{"formula": "NaRuO3", "sg": "Pn-3, no. 201", "xc": "r²SCAN", "formation energy [eV/atom]": -1.36}
{"formula": "Al2WO6", "sg": "P-31m, no. 162", "xc": "r²SCAN", "formation energy [eV/atom]": -2.83}
{"formula": "C6H12P6O2N8Cl6", "sg": "P-1, no. 2", "xc": "r²SCAN+rVV10", "formation energy [eV/atom]": -0.50}
{"formula": "Fe2Pt3Al", "sg": "C2/m", "xc": "r²SCAN", "formation energy [eV/atom]": -0.59}
{"formula": "Sr7Bi2O12", "sg": "R32, no. 155", "xc": "HSE06", "formation energy [eV/atom]": -2.23}
{"formula": "ScVO4", "sg": "P2/c", "xc": "r²SCAN+rVV10", "formation energy [eV/atom]": -3.16}
{"formula": "Ir5Pt6Cu4", "sg": "P-3m1, no. 164", "xc": "r²SCAN", "formation energy [eV/atom]": -0.07}
{"formula": "hafnium zirconate (HfZrO4)", "sg": "Cmmm, no. 65", "xc": "r²SCAN", "formation energy [eV/atom]": -3.72}